Calculated properties

Ga3InP3As(11-20) surface in R3m, 4.0 Å film by DFT (PBEsol) -> EA 3.76 eV
AlCu2Ti(10-10) surface in P63/mmc, 10.6 Å film by HSE06 hybrid DFT -> electron work function 3.70 eV
Ca2ScBiO6 in P21/c, (010) surface, 8.6 Å film by MS1 (remark: doubtful: it includes the strain energy of another functional's geometry) -> γ_surf 1.25 J m-2
Ti2CrTe4(110) surface in C2/m, 7.2 Å film by DFT (PBEsol) -> magnetic moment 0.51 μB per atom
Zn2HgSSe2 in P3m1, Li on the Hg site (LiHg), 1 in 4 by AM05 (remark: doubtful: the moment doesn't fit the electron count, so bands are partly filled on this k-mesh) -> total magnetization of the cell 0.555 Bohr magnetons, max. atomic spin moment ms 0.105 Bohr magnetons
CaMgAg5 in I-4m2 by DFT (PBEsol) -> density of states N(E) averaged over approximately EF ± 0.4 eV 0.370 states/eV per atom
ZnPt6Sc in P4/mmm, Mg on the Zn site (MgZn), 1 in 4 by BEEF-vdW -> density of states N(E) averaged over approximately EF ± 0.4 eV 0.761 states/eV per atom
Ag4Pt7 in C2/m by EAM (force field) (remark: without LO-TO splitting) -> maximum zone-center phonon frequency (no LO-TO splitting) 200 1/cm